First-principles data

hydroxylated (0001) surface of α-Al2O3 with a bridging OH density of 15.3 nm⁻², Cl atom (in Cl4Mo; bonded to Mo; one of 4 alike) of the adsorbed product of the step O-H* + MoCl5 → O-MoCl4* + HCl, coverage = 0.73/nm2 by HSE06 ΔSCF on r2SCAN+rVV10 geometries (remark: not checked against measurements; the product may have lower forms) -> Cl 2p3/2 core-level shift with respect to H-bound Cl in gaseous HCl -4.62 eV
OH-terminated m-HfO2(-111) (terminal OH: 2.3 nm⁻², bridging OH: 2.3 nm⁻²), Cl atom (in Cl3Zr; bonded to Zr, and to Hf of the surface; one of 2 alike) of reacted ZrCl4 (split into Cl3Zr (on Hf and O) and Cl (on Hf)), coverage = 0.76/nm2 by r2SCAN ΔSCF on r2SCAN+rVV10 geometries (remark: not checked against measurements; other products may be lower) -> Cl 2p3/2 core-level shift with respect to Zr-bound Cl in gaseous ZrCl4 -2.23 eV, initial-state term of ΔEB(Cl 2p3/2) relative to Cl attached to Zr in ZrCl4 gas -1.04 eV, Cl 2p3/2 final-state shift (screening part only) vs. Zr-bonded Cl in ZrCl4(g) -1.19 eV